First-principles data

Calculations on the reaction Hf(NMe2)4 → C8H23HfN4* + H* (by C-H scission; Hf(NMe2)4 = tetrakis(dimethylamido)hafnium) at a full inhibitor layer of methanethiol (bound by MeSH → CH3S* + ½ H2; 8.1 per nm²), less one molecule per cell, on clean (110) facet of W (supercell area of 1.48 nm²) with optB88-vdW//r2SCAN+rVV10 (remark: not checked against measurements; a product has no bond to the surface, and might desorb; the reference layer relaxed to a lower form) yield a reaction energy (from the separated reactants to the adsorbed products) of 0.06 eV. With PBEsol on HSE06 geometries, we obtain for a substitutional C impurity at the N site neighboring an interstitial H atom in wurtzite aluminum nitride (charge -1, spin 1/2, about Cs symmetry, nucleus: Al with 3 N at 1.90 to 1.92 Å and 1 C at 1.92 Å, 3.64 Å from the atom with the most spin) (remark: this charge is never the stable one) a quadrupole coupling eQVzz/h of ²⁷Al of -5.06 MHz and a net spin on the atom (in its Voronoi cell) of 0.062 electrons. Calculations on gaseous CH3OO (name: methylperoxyl radical) with r2SCAN-D4//ωB97X-D3(BJ) (remark: the ion is at best metastable) yield an adiabatic ionization energy of 10.01 eV. With transition-state theory on rev-vdW-DF2//r2SCAN+rVV10, we obtain for the reaction O-H* + Ru(EtCp)2 → O-Ru(EtCp)* + EtCpH (Ru(EtCp)2 = bis(ethylcyclopentadienyl)ruthenium) at a full inhibitor layer of benzotriazole (bound by benzotriazole + OH* → C6H4N3* + H2O; 2.1 per nm²) on amorphous SiO₂ with 4.1 OH/nm² (cell footprint 1.45 nm², gas pressure set to 10 Pa) (remark: not checked against measurements; an unconfirmed saddle; one patch of a glass that a learned potential made; the separated products may be too high; the slab has a lower form; with estimated vibrations) a log10 of the net rate per site in s⁻¹, ignoring competing reactions (150 °C) of -22.1, a log10 of the net rate per site in s⁻¹, ignoring competing reactions (250 °C) of -18.5 and a log10 of the net rate per site in s⁻¹, ignoring competing reactions (350 °C) of -16.0. Calculations on an isolated system of one neutral scandium atom and one neutral tantalum atom (pair energy minus the sum of the isolated-atom energies, lowest state found) with scalar-relativistic LDA (remark: not checked against measurements; lacks spin-orbit coupling, which matters here) yield an interaction energy (1.6 Å apart) of 2.856 eV, an interaction energy (1.8 Å apart) of -1.825 eV, an interaction energy (2 Å apart) of -3.377 eV and an interaction energy (2.2 Å apart) of -3.564 eV. With PBEsol at r2SCAN's lattice, we obtain for a substitutional Be impurity at the Ga site neighboring a substitutional S impurity at the O site in β-gallium oxide (charge state +3, 6-fold coordinated Ga site and 4-fold coordinated O site, C1 symmetry but close to Cs) (remark: the structure may be metastable in r2SCAN) a mean distance from S to 2 O neighbours (for the defect's S) of 1.586 Å and a bond length Be-O (the shortest at the defect) of 1.586 Å. Calculations on Mo(OAc)₂(g) dissociating to Mo(OAc)(g) and OAc(g) with r2SCAN-D4//ωB97X-D3(BJ) (remark: not checked against measurements) yield a bond dissociation energy at 0 K of 5.10 eV. With r2SCAN+rVV10, we obtain for supported Ru_2 on the bare CoSi₂(111) surface terminated by the Si-Co-Si trilayer (remark: this method missed its lab check; reactions weren't searched for, so a lower one may exist) an energy of a form that breaks surface bonds, relative to the lowest intact form of -2.36 eV.